[DFT (PBEsol)] NbIn (No. 166): density of states within about 0.4 eV of the Fermi level = 0.718 states/eV per atom
[hybrid DFT (HSE06)] VCoSi (No. 194): density of states within about 0.4 eV of the Fermi level = 0.622 states/eV per atom
[DFT (r2SCAN)] W6SnPb (Pm-3), 1 + 1 superlattice: density of states within about 0.4 eV of the Fermi level = 0.527 states/eV per atom
[DFT (LDA)] BaPdRuSi2 (No. 119): density of states within about 0.4 eV of the Fermi level = 0.373 states/eV per atom
[DFT (PBEsol)] Cu3AsS4 (No. 215): density of states within about 0.4 eV of the Fermi level = 0.385 states/eV per atom
[rSCAN] ScTiGe (No. 129): density of states within about 0.4 eV of the Fermi level = 0.794 states/eV per atom
[DFT (PBEsol)] TaNbWAl (P4/mmm), 2 + 2 superlattice: density of states within about 0.4 eV of the Fermi level = 0.660 states/eV per atom
[r²SCAN+rVV10] W2Ag2CuAl3 (No. 99) (remark: doubtful: the average over energy may be far from the value at the Fermi level itself, and can even change the other way): density of states within about 0.4 eV of the Fermi level = 0.553 states/eV per atom
[DFT (LDA)] Zr4SiGe (P4/nbm), 1 + 1 superlattice: density of states within about 0.4 eV of the Fermi level = 0.595 states/eV per atom
[SG4] LaScZr2P4 (P21/m), 2 + 2 superlattice: density of states within about 0.4 eV of the Fermi level = 0.339 states/eV per atom
[SCAN+rVV10] CuAl2-type Ta2Ni: density of states within about 0.4 eV of the Fermi level = 0.844 states/eV per atom
[LDA (VWN)] ReTe2 (P63/mmc): density of states within about 0.4 eV of the Fermi level = 0.757 states/eV per atom
[DFT (PBEsol)] Ni2BC (No. 38), 3/3 SL: density of states within about 0.4 eV of the Fermi level = 0.468 states/eV per atom
[hybrid DFT (HSE06)] Ta5Cu (No. 123): density of states within about 0.4 eV of the Fermi level = 0.850 states/eV per atom
[optB86b-vdW] HfSnTe4 (P3m1), 1 + 1 superlattice: density of states within about 0.4 eV of the Fermi level = 0.406 states/eV per atom
[WC] molybdenum monoarsenide (No. 109): density of states within about 0.4 eV of the Fermi level = 0.677 states/eV per atom
[DFT (r2SCAN)] TaWRu4In2 (P-3m1), 3 + 3 superlattice: density of states within about 0.4 eV of the Fermi level = 0.778 states/eV per atom
[AM05] MgCo2Zn3SnSi (No. 156), 1/1 SL: density of states within about 0.4 eV of the Fermi level = 0.412 states/eV per atom
[optPBE-vdW] La2Lu2Ge2O (I4/mmm): density of states within about 0.4 eV of the Fermi level = 0.742 states/eV per atom
[GAM] Ta2S (P4/nmm): density of states within about 0.4 eV of the Fermi level = 0.519 states/eV per atom
[DFT (PBEsol)] triiron silicide (No. 223): density of states within about 0.4 eV of the Fermi level = 0.830 states/eV per atom, spin polarisation near the Fermi level = 2.18 %, largest spin moment on one atom = 2.026 μB, magnetocrystalline anisotropy (positive for an easy axis) = 0.000 meV/atom, magnetocrystalline anisotropy per volume (positive for an easy axis) = 0.000 MJ/m³, orbital moment of the most magnetic element = 0.041 μB [expt.: Fe3Si (D0_3 (AlFe3 type), Fm-3m): magnetic anisotropy constant 0.0108 MJ/m³ (0 K); Fe3Si (DO3, Fm-3m): ordered moment 2.23 μB (for Fe, D site, 8 nearest Fe neighbours, neutron diffraction)]
[DFT (r2SCAN)] NbVMoAl (No. 40) (remark: doubtful: the average over energy may be far from the value at the Fermi level itself, and can even change the other way): density of states within about 0.4 eV of the Fermi level = 1.068 states/eV per atom
[r²SCAN+rVV10] Pd2Te (No. 194): density of states within about 0.4 eV of the Fermi level = 0.514 states/eV per atom
[DFT (PBEsol)] Ag4Au2InSn (No. 156), 1/1 SL: density of states within about 0.4 eV of the Fermi level = 0.287 states/eV per atom